Calculated properties

O₂ on fluorinated alpha-Al₂O₃(0001) with 15.3 bridge-bonded F per nm², molecular adsorption, coverage 0.73 nm⁻² by r2SCAN+rVV10 => min. nonbonded d(O···F), O in adsorbate, F in surface 3.00 Å, largest change in d(O–O) from the free to the adsorbed molecule 0.000 Å
O3 adsorbed on fluorinated rutile TiO2(110), with 5.2 terminal F and 5.2 bridging F per nm², coverage 0.87 per nm², intact by r2SCAN+rVV10 (remark: the surface is metastable, as it has a lower form) => min. nonbonded d(O···F), O in adsorbate, F in surface 2.79 Å, largest change in d(O–O) from the free to the adsorbed molecule 0.001 Å